gaseous MoCp2(OH)2 (name: bis(cyclopentadienyl)dihydroxomolybdenum) was studied in ωB97M-V//ωB97X-D3(BJ) (remark: a ground state's spin is unsure), where its Mo 4d component of the MO hosting the attached electron after anion rearrangement equals 64 %, its C 2p component of the MO hosting the attached electron after anion rearrangement equals 18 %, its O 2p component of the MO hosting the attached electron after anion rearrangement equals 15 % and its r_rms of the excess-electron orbital (rearranged anion) equals 1.8 Å.
gaseous Mo(O)EtCl (name: chloro(ethyl)oxomolybdenum) was studied in ωB97M-V//ωB97X-D3(BJ), where its Mo 4d component of the MO hosting the attached electron after anion rearrangement equals 76 %, its Cl 3p component of the MO hosting the attached electron after anion rearrangement equals 9 %, its O 2p component of the MO hosting the attached electron after anion rearrangement equals 6 % and its r_rms of the excess-electron orbital (rearranged anion) equals 1.5 Å.